Within ωB97M-V/SMD//B3LYP-D4 with no outer waters, the aqueous conversion of [Sc(HSO4)(H2O)6]²⁺ (capped octahedral, singlet, ligand bound by 1 sulfuryl O, protonated at sulfuryl O) to [Sc(HSO4)(H2O)5]²⁺ (pentagonal bipyramidal, singlet, ligand bound by 2 sulfuryl O, protonated at sulfuryl O) (balanced by liquid water; ligand, in any protonation state: sulfate) (remark: not checked against measurements) is found to have a Gibbs energy change under standard-state conditions at 25 °C of 4.1 kJ mol⁻¹.
F-43m ZnSe containing 6.9×10²⁰ cm⁻³ of Br_Se defects (3.12% of Se sites) (periodic array of neutral dopants, at the undoped r2SCAN lattice) was studied in DFT (r2SCAN) (remark: not checked against measurements; rough, as the carriers share unlike valleys), where its average linear lattice expansion if the cell were free to relax equals 0.436 %, its ratio of linear lattice strain to dopant concentration, ε/N equals 6.35 Å3 and its calculated Eg(strained) − Eg(unstrained) for the dopant-induced lattice strain alone equals -0.056 eV.
Carbon diffusing interstitially in cubic BAs (F-43m) (path: the lowest for long-range travel, charge 0) was studied in DFT (r2SCAN) (remark: a change of spin could lower the barrier; not checked against measurements), where its diffusion barrier at -1.5% volume change under isotropic (hydrostatic) strain equals 1.060 eV, its diffusion barrier at +1.5% volume change under isotropic (hydrostatic) strain equals 1.049 eV, its migration energy at -2% biaxial strain in the (001) plane for the most favorable orientation equals 1.371 eV, its migration energy at +2% biaxial strain in the (001) plane for the most favorable orientation equals 1.175 eV, its lowest migration barrier over all orientations with uniaxial stress along [110] giving -1% strain equals 1.163 eV and its lowest migration barrier over all orientations with uniaxial stress along [110] giving +1% strain equals 1.018 eV.
Within HSE06 (partly with r²SCAN force constants) + T-matrix, Rh on Si's site in diamond cubic Si (Fd-3m) (charge +1) (remark: not checked against measurements; from a small supercell, whose images affect the defect strongly) is found to have a lowest phonon scattering resonance frequency (sharp or broad) from phase-shift analysis of 2.6 THz.
N on O's site next to a vacancy of O in α-Al2O3 (R-3c) (net spin 1 μB at charge 0 and 0 μB at charge -1) was studied in HISS (remark: such values missed their lab check), where its 0 K emission peak width (FWHM) for capture of a CBM electron by the 0 charge state equals 0.75 eV and its free-to-bound emission linewidth at 0 K (hole capture in charge state -1) equals 0.79 eV.
A C atom (bonded to 4 Si at 1.84 to 1.91 Å; 3.2 Å from the defect's centre; 1.9 Å into the 4H-SiC from the interface) at a C vacancy (charge -2; 3.7 Å into the 4H-SiC from the interface) in a stack of SiO2 on 4H-SiC(1-100) was studied in HSE06 ΔSCF (remark: atoms' shifts narrowly missed their lab check; one small model of the interface), where its C 1s core-level shift relative to the mean binding energy inside defect-free 4H-SiC equals -1.00 eV.
Within r²SCAN+rVV10, a single Au adatom on monolayer h-BN under 3% of biaxial tension is found to have a shortest distance to an N atom at the most stable adsorption site of 2.36 Å, an adatom height at the lowest-energy site, relative to the outermost atom of the clean surface of 2.37 Å, a Bader charge q in the most favorable site of -0.12 e and an adatom local spin magnetic moment, magnitude, by Hirshfeld analysis at the energetically most favorable site of 0.80 Bohr magnetons.
a free-standing (010) film of 6 cation layers cut from polar orthorhombic (Pmn21) HfO2 (indexed on a 3.4 × 5.1 × 3.8 Å cell, with 2 H2O taken up on each face per 26 Å² cell) was studied in r²SCAN on r²SCAN+rVV10 geometries (remark: the same calculation in r2SCAN+rVV10 missed its lab check), where its γ_surf (mean of both faces, relative to the crystal and free H2O at 0 K) equals 0.01 J/m2 and its adsorption energy per H2O relative to the bare film (negative if favorable) equals -0.827 eV.